DFT results

Formula  Space group  Method  Remark  Result  experimental value
Fe16Sr16O47  I4/mmm  PBEsol+DMFT at 600 K, paramagnetic  -  largest unscreened (instantaneous) local moment along one axis within DMFT 4.16 Bohr magnetons; largest screened local moment along one axis from paramagnetic DMFT 4.04 Bohr magnetons; PM-phase electronic gap within DMFT 0.0 eV  -
PtMg2Si  P63/mmc  DFT (r2SCAN)  -  modulus of elasticity in shear 68 GPa; modulus of elasticity in tension 169 GPa  -
rhombohedral Fe17Sm2N3  -  DFT (r2SCAN)  -  D_calc 7.71 g/cm^3; E_compound − E_competing phases 98 meV/atom; N(EF) 0.39 per eV per atom  density 7.67 g/cm³
SiO2  C2/m  DFT (r2SCAN)  -  D_calc 1.68 g/cm^3; E_compound − E_competing phases 20 meV/atom; atomization energy per atom 6.45 eV/atom  SiO2 (amorphous, silica glass): cohesive energy 6.42 eV per atom (mean atomisation enthalpy); SiO2 (hexagonal quartz-like): density 2.65 g/cm³
Mn3Mo2Si  P63/mmc  DFT (r2SCAN)  -  D_calc 8.21 g/cm^3; E_compound − E_competing phases 56 meV/atom; atomization energy per atom 4.42 eV/atom; N(EF) 0.75 per eV per atom  -
K2SnTe4  P21/c  HSEsol  -  ΔHf -0.65 eV/atom  -
ordered Sc0.25Al0.75N (011)  Amm2  DFT (r2SCAN)  may be polar  surface energy 2.57 J/m2  -
Mo3KTe3  P63/m  r²SCAN+DMFT at 600 K with a fixed double counting, paramagnetic  -  DMFT spectral gap in the paramagnetic state 0.0 eV; DMFT mass enhancement 1.09; DMFT Sommerfeld coefficient per mole of formula units 2.2 mJ/(mol K²); equal-time local moment from DMFT 1.704 Bohr magnetons; long-time local moment from DMFT 0.04 Bohr magnetons  -
Ta2ZnSr3O9 (10-11)  P-3m1  DFT (r2SCAN)  -  surface energy 1.16 J/m2  -
CaTaN2  R-3m  DFT-PBEsol  -  D_calc 8.77 g/cm^3; E_compound − E_competing phases -46 meV/atom; N(EF) 0.30 per eV per atom  -
TiRu3Be8  P3m1  DFT (r2SCAN)  -  ΔHf -0.46 eV/atom  -
orthorhombic LaFeO3  Pnma  r²SCAN+U  -  highest magnetic moment on any atom 3.93 Bohr magnetons; net magnetization 0.00 T; energy advantage of parallel spin alignment over the best alternative arrangement -239 meV per magnetic atom  ordered moment 4.6 μB (for Fe), saturation magnetisation 0.00829 T (orthoferrite (perovskite), 298 K, weak net moment of canted antiferromagnet)